DFT results

Crystal & Space group & Functional & Result \\
\hline
monoclinic Sc5PSe5 & C2/m & r2SCAN meta-GGA & states at the Fermi level per eV per atom of its element (Sc 3d) 0.65; states at the Fermi level per eV per atom of its element (P 3p) 0.049; states at the Fermi level per eV per atom of its element (Se 4p) 0.052 \\
Cu2P3O9 & C2/m & r²SCAN+U & states at the Fermi level per eV per atom of its element (Cu 3d) 1.61; states at the Fermi level per eV per atom of its element (P 3p) 0.014; states at the Fermi level per eV per atom of its element (O 2p) 0.055 \\
orthorhombic iron distannide & Fddd & r2SCAN meta-GGA & states at the Fermi level per eV per atom of its element (Fe 3d) 0.50; states at the Fermi level per eV per atom of its element (Sn 5s) 0.064; states at the Fermi level per eV per atom of its element (Sn 5p) 0.25 \\
monoclinic La2Cu2As3O & P2_1/m & r2SCAN meta-GGA & states at the Fermi level per eV per atom of its element (La 5d) 0.25; states at the Fermi level per eV per atom of its element (La 4f) 0.089; states at the Fermi level per eV per atom of its element (Cu 3d) 0.37; states at the Fermi level per eV per atom of its element (As 4s) 0.018; states at the Fermi level per eV per atom of its element (As 4p) 0.69; states at the Fermi level per eV per atom of its element (O 2p) 0.065 \\
orthorhombic MnFe14Co & Cmmm & r2SCAN meta-GGA & states at the Fermi level per eV per atom of its element (Mn 3d) 0.59; states at the Fermi level per eV per atom of its element (Fe 3d) 0.54; states at the Fermi level per eV per atom of its element (Co 3d) 0.20 \\
Ta5Si & Cmmm & r2SCAN meta-GGA & states at the Fermi level per eV per atom of its element (Ta 5d) 0.55; states at the Fermi level per eV per atom of its element (Si 3p) 0.094 \\
monoclinic Pt3CuZn6 & P2_1/m & r2SCAN meta-GGA & states at the Fermi level per eV per atom of its element (Pt 5d) 0.23; states at the Fermi level per eV per atom of its element (Cu 3d) 0.097; states at the Fermi level per eV per atom of its element (Zn 3d) 0.008 \\
cubic Ti6ZnBi & Pm-3 & r2SCAN meta-GGA & states at the Fermi level per eV per atom of its element (Ti 3d) 1.53; states at the Fermi level per eV per atom of its element (Zn 3d) 0.038; states at the Fermi level per eV per atom of its element (Bi 6s) 0.015; states at the Fermi level per eV per atom of its element (Bi 6p) 0.16 \\
monoclinic La2RuGa2 & C2/m & r2SCAN meta-GGA & states at the Fermi level per eV per atom of its element (La 5d) 0.49; states at the Fermi level per eV per atom of its element (La 4f) 0.066; states at the Fermi level per eV per atom of its element (Ru 4d) 0.41; states at the Fermi level per eV per atom of its element (Ga 4s) 0.023; states at the Fermi level per eV per atom of its element (Ga 4p) 0.27 \\
tetragonal Y10C3Bi4 & I4/mmm & r²SCAN+rVV10 & states at the Fermi level per eV per atom of its element (Y 4d) 0.89; states at the Fermi level per eV per atom of its element (C 2p) 0.10; states at the Fermi level per eV per atom of its element (Bi 6s) 0.024; states at the Fermi level per eV per atom of its element (Bi 6p) 0.097 \\
rhombohedral Y8Ge3AsTe3 & R-3m & r²SCAN+rVV10 & states at the Fermi level per eV per atom of its element (Te 5p) 0.052 \\
cubic Nb6RhGa & Pm-3 & r2SCAN meta-GGA & states at the Fermi level per eV per atom of its element (Nb 4d) 1.17; states at the Fermi level per eV per atom of its element (Rh 4d) 0.62; states at the Fermi level per eV per atom of its element (Ga 4s) 0.044; states at the Fermi level per eV per atom of its element (Ga 4p) 0.20 \\
monoclinic PtIrSe4 & P2/m & r²SCAN+rVV10 & states at the Fermi level per eV per atom of its element (Pt 5d) 0.10; states at the Fermi level per eV per atom of its element (Ir 5d) 0.39; states at the Fermi level per eV per atom of its element (Se 4p) 0.23 \\
Hf3Ir2Zn & Cmmm & r2SCAN meta-GGA & states at the Fermi level per eV per atom of its element (Hf 5d) 0.66; states at the Fermi level per eV per atom of its element (Ir 5d) 0.59; states at the Fermi level per eV per atom of its element (Zn 3d) 0.008 \\
orthorhombic Y2In3Ge & Pmm2 & r2SCAN meta-GGA & states at the Fermi level per eV per atom of its element (Y 4d) 0.64; states at the Fermi level per eV per atom of its element (In 5s) 0.060; states at the Fermi level per eV per atom of its element (In 5p) 0.21; states at the Fermi level per eV per atom of its element (Ge 4s) 0.085; states at the Fermi level per eV per atom of its element (Ge 4p) 0.15 \\
rhombohedral Ag6Al & R-3 & r2SCAN meta-GGA & states at the Fermi level per eV per atom of its element (Ag 4d) 0.047; states at the Fermi level per eV per atom of its element (Al 3p) 0.57 \\